Calculated properties

We ran MACE-MPA-0 (machine-learned potential) on trigonal TaTi2Si2C5 (P3m1) and found that its formation energy is -0.07 eV/atom.
When orthorhombic BaInGaO4 (Imma) is calculated with HSE06, the formation energy is -1.97 eV/atom.
We ran PBEsol on Nb4VRh5 (P4/mmm) and found that its formation energy is -0.42 eV/atom.
When trigonal Sn3Ge2Si7 (P3m1) is calculated with r2SCAN, the formation energy is 0.13 eV/atom.